- monoclinic hafnium dioxide, Sc_Hf-C_O pair, charge +3, on the O site with 3 Hf at 2.04 to 2.14 Å, atom: C with 2 O at 1.33 to 1.36 Å, 2 Hf at 2.34 to 2.62 Å and 1 Sc at 2.39 Å, part of the defect: r2SCAN Bader charge of C (ground state) 1.02 e
- ordered Hf₀.₅Zr₀.₅O₂ (space group Pc, monoclinic), V_O-La_Hf pair, polar orthorhombic phase, Hf and Zr in alternate (001) planes, charge +2, spin 1/2, on the O site with 2 Hf and 1 Zr at a mean 2.11 Å, about C1 symmetry, nucleus: O with 2 Hf at 2.14 to 2.20 Å, 1 Zr at 2.28 Å and 1 O at 2.33 Å, with the most spin: HSE06 (remark: the defect's images may have set the spin's place) net p spin on the atom (in its PAW sphere) 0.535 electrons
- single Ag adatom on the Fe(100) surface: RPBE (remark: the same calculation in r2SCAN+rVV10 missed its lab check on barriers) hopping diffusion barrier in the easiest direction 0.348 eV, barrier for exchange with a surface atom 0.867 eV
- 4H-silicon carbide, V_Si-B_C pair, on the hexagonal site of C and the hexagonal site of Si, net spin 0 μB at charge +1 and 1 μB at charge 0: HSE06 + one-dimensional multiphonon theory (remark: one charge is never the lowest (negative U); the same atoms are lower as another defect; the spin is unsure; it has rearranged away from the named sites; the carrier changes its orbital on the way; from an extrapolated curve; such values missed their lab check badly, and real capture can be far faster) direct multiphonon capture cross-section at 300 K (electron capture at charge +1) 1.4e-14 cm², direct multiphonon capture cross-section at 150 K (electron capture at charge +1) 2.1e-14 cm², direct multiphonon capture cross-section at 450 K (electron capture at charge +1) 1.2e-14 cm², direct multiphonon capture coefficient at 300 K (electron capture at charge +1) 2.8e-07 cm³/s, activation energy of the capture cross-section near 300 K (electron capture at charge +1) -0.01 eV
- tetragonal (P42/nmc) Hf0.5Zr0.5O2 with Y on 6.25% of the cation sites and Ta on 6.25% of the cation sites, clamped to the polar phase's (001) plane at -2% biaxial strain, in its own lowest orientation, one quasi-random Hf14Zr14Y2Ta2O64 cell: HSE06 on r2SCAN+rVV10 geometries (remark: the same calculation in r2SCAN+rVV10 missed its lab check) energy relative to the polar Pca21 film 24.6 meV per formula unit
- clean Ru(0001) surface, band of the skeletal bend at N bonded to two C and two Ru (mixed with the rock of CH3 bonded to N; symmetric Ru-N stretch of N bonded to two C and two Ru; the highest in wavenumber of 3 such; one mode per cell) at the reacting site before the step NMe2* → MeN=CH2* + H* (earlier: NMe2 is adsorbed alone), 1.0 nm² cell: r2SCAN+rVV10 (remark: such values missed their lab check in r2SCAN+rVV10) harmonic wavenumber 516 cm-1, harmonic wavenumber with D in place of H 439 cm-1
- non-crystalline In-Zn oxide of metal composition In:Zn = 5:1, O atom (bonded to 4 In; to 3 In without the defect; 2.83 Å from the defect) at interstitial H (charge -1; as a hydroxyl; nearest metals Zn at 2.5 Å, In at 2.6 Å, In at 2.6 Å, In at 2.7 Å and In at 3.1 Å): r2SCAN (remark: such values missed their lab check; a learned potential made the glass; it may ionize in a larger cell; metals trap two of the electrons, and in HSE06 such forms are almost never as stable as charge +1; includes a lasting rearrangement of the glass) quadrupole coupling C_Q of ¹⁷O 2.06 MHz, field-gradient asymmetry η 0.48
- corundum (aluminium oxide), Zn_Al-N_O pair, in its lowest form at each charge: DD-r2SCAN (remark: the supercell may bias an open shell's anisotropy; not checked against measurements) slope of the formation energy with tensile biaxial strain in the (001) plane (charge -1, Fermi level at the valence band top) -318 meV/%, slope of the formation energy with tensile strain under uniaxial stress along [100] (charge -1, Fermi level at the valence band top, minimum over orientations) -117 meV/%, slope of the formation energy with tensile strain under uniaxial stress along [100] (charge -1, Fermi level at the valence band top, maximum over orientations) -109 meV/%
- reaction Cu(hfac)(vtms)* → Cu(CF3C(O)CC(CF3)O)(vtms)* + H* on Al/Cu-terminated η2-CuAl(001) (axes b < c < a), hfac: hexafluoroacetylacetonate, vtms: vinyltrimethylsilane, SiC5H12: RPBE//rev-vdW-DF2 (remark: the barrier may be too low, as DFT didn't follow the whole path; a much lower path may exist; it probably has a faster way to split) activation barrier from the adsorbed reactant 1.61 eV, energy of the transition state relative to the gas-phase reactant 0.35 eV
- clean rutile SnO₂ (110) surface, ordered monolayer of the thiol C12H23F3S (R-SH → RS* + H*, R = 12,12,12-trifluorododecyl, H* on a surface anion), 3.11 molecules per nm², 2 per cell: rev-vdW-DF2 (remark: this kind of calculation missed its lab check; sensitive to the slab's thickness) monolayer thickness (from the uncoated surface's top atom to the molecules', not counting H) 10.4 Å
- Al₃Os₂ (space group I4/mmm, tetragonal), self-supporting film (orientation (101), thickness 0.36 nm), 6 atomic layers, both faces Al-terminated and cut 0.59 Å above the next Al layer, 300 K, current along [010]: PBEsol on rescaled r2SCAN geometries (remark: not checked against measurements) ballistic conductance per width 2.71 G₀/nm, ballistic conductance per cross-sectional area 0.578 ×10¹⁵ S/m², ratio to the bulk's ballistic conductance per area 1.04, ratio to the bulk's conductivity (at the same constant relaxation time) 0.566
- amorphous phase of GeSe, reaction Ge-Ge + H2 → Ge-H + H-Ge of one molecule with one Ge-Ge bond, at one 2.55 Å bond picked as typical, with the attacked Ge bonded to 2 Se and 2 Ge, and the leaving Ge to 3 Se and 1 Ge at angles of 105°, 115° and 132° to the bond: r2SCAN+rVV10 (remark: a learned potential made the glass; other bonds change too; includes a lasting rearrangement of the glass; a higher saddle may lie on the way) zero-point correction to the transition-state energy (relative to the free gas and the empty glass) 0.08 eV